Calculated properties

formula	space group	system	theory	remark	result
TiIrZnAl	F-43m	-	DFT-r2SCAN	-	theoretical electronic band gap 0.42 eV
Ba5Sb2OTe	P4/mmm, no. 123	-	DFT-r2SCAN	-	harmonic average of the effective mass of holes over crystal directions 0.284 m_e
ordered TlGaS1.5Se0.5	Cm, no. 8	-	r2SCAN+rVV10	-	lowest ω_opt(Γ) (< 0 if imaginary) 34.52 cm^-1
RuTiO3	R-3, no. 148	-	DFT-PBEsol	-	volume 10.2 Å³/atom
Ni5Ta	F-43m, no. 216	uniaxially strained by +2.4% along [111]	DFT-PBEsol	-	lowest ω_opt(Γ) (< 0 if imaginary) 91.69 cm^-1
Pt8Co	I4/mmm, no. 139	(001) biaxial strain, ε = +0.75%	MEAM (force field)	without LO-TO splitting	ω_max(Γ) 181 cm^-1
SnTi3O8	C222, no. 21	-	DFT-r2SCAN	-	theoretical density 4.470 g cm⁻³; ⟨dNN⟩ 1.945 Å; a-axis length 5.405 Å; b lattice parameter 9.921 Å; c lattice constant 5.408 Å; Ti–neighbour distance averaged over the 6 closest atoms 1.966 Å
ordered Mg0.2Cd0.8S	I-4, no. 82	-	vdW-DF3-opt2	-	volume 24.9 Å³/atom
CoYBN	P4/nmm, no. 129	-	PBEsol+DMFT	-	largest long-lived d-shell local moment in the paramagnetic state 0.122 μB; largest instantaneous d-electron local moment 1.421 μB; effective mass enhancement 1.346
Al4MgAgLa	P4/mmm, no. 123	same cell size and shape as LaAgMgIn4	SOGGA	-	theoretical electronic band gap 0.00 eV
Ba4In3Ga3Si2	Imm2	-	WC	-	density of states within about 0.4 eV of the Fermi energy 0.543 states/eV per atom
Ge2BiSbSe5	Cm, no. 8	-	DFT-HSE06	-	volume 27.5 Å³/atom
elpasolite K2LiScF6	Fm-3m	-	DFT-PBEsol	-	lowest ω_opt(Γ) (< 0 if imaginary) 48.38 cm^-1
ZnPtTaLi	F-43m, no. 216	-	HSE12s	-	volume 14.3 Å³/atom
In4NSb2As	Cm, no. 8	-	MACE-MPA-0 (machine-learned potential)	-	volume 28.3 Å³/atom
AlTiTa2N2	P4/nmm, no. 129	-	DFT-PBEsol	without LO-TO splitting	ω_max(Γ) 537 cm^-1
SnIrCa	P4/nmm, no. 129	-	rev-vdW-DF2	-	density of states within about 0.2 eV of the Fermi energy 0.500 states/eV per atom
Ba2ZrPbO6	Fm-3m	-0.5% uniaxial strain along [111]	DFT-r2SCAN	-	volume 15.2 Å³/atom
CrPbF6	R-3, no. 148	-	SevenNet-0 (machine-learned potential)	doubtful: it relaxed to a cell whose proportions differ from the given one's by over 8%	C44 17.80 GPa; Poisson's ratio (Voigt–Reuss–Hill average) 0.005; polycrystalline longitudinal sound velocity 2.304 km/s; aggregate shear-wave velocity VS 1.626 km/s; Debye temperature (elastic) 200.4 K
AlAgZr	P-6m2, no. 187	+1.5% strain along [0001], no Poisson relaxation	DFT-HSE06	without LO-TO splitting	ω_max(Γ) 301 cm^-1
InNi2Mg	P63/mmc, no. 194	-	SevenNet-0 (machine-learned potential)	-	formation energy from the elements -0.19 eV atom⁻¹
alpha-Ti	P63/mmc, no. 194	sheared by +1.5% between the [11-20] and [1-100] axes	DFT-HSE06	-	lowest ω_opt(Γ) (< 0 if imaginary) 67.92 cm^-1
V2AlC MAX phase	P63/mmc	-1% biaxial strain in the (11-20) plane	DFT-PBEsol	-	lowest ω_opt(Γ) (< 0 if imaginary) 113.9 cm^-1
In2Ga4AsP3Bi2	C2	-	PET-OMAD-S (machine-learned potential)	-	arithmetic mean of the Voigt and Reuss shear moduli 22.64 GPa; VRH-averaged elastic modulus E 59.89 GPa; highest Gamma-point phonon wavenumber of the calculated cell 326.3 cm^-1; Poisson's ratio (Voigt–Reuss–Hill average) 0.323; polycrystalline longitudinal sound velocity 3.827 km/s; aggregate shear-wave velocity VS 1.957 km/s